Simulation summary

ZnInGaO4 (space group R3m), Al on Ga's site, ordered model, neutral, 1e20 defects/cm³ | PBEsol (partly with r2SCAN force constants) + T-matrix and Boltzmann transport (remark: the same calculation in r2SCAN missed its lab check; the real, disordered material conducts heat much less well) | mean phonon scattering rate at 0.5 THz due solely to defect-induced IFC changes: 0.00073 ns⁻¹ | mean phonon scattering rate at 1 THz due solely to defect-induced IFC changes: 0.011 ns⁻¹ | mean phonon scattering rate at 1.5 THz due solely to defect-induced IFC changes: 0.057 ns⁻¹ | mean phonon scattering rate at 2 THz due solely to defect-induced IFC changes: 0.25 ns⁻¹ | mean phonon scattering rate at 3 THz due solely to defect-induced IFC changes: 2.8 ns⁻¹ | mean phonon scattering rate at 4 THz due solely to defect-induced IFC changes: 1.8 ns⁻¹